TiSi$_3$O$_8$ (space group P3m1, trigonal) by r²SCAN -> calculated smallest direct gap 4.830 eV
GeSiC2 (space group P-6m2), at 2 GPa by GLLB-SC -> calculated smallest direct gap 3.200 eV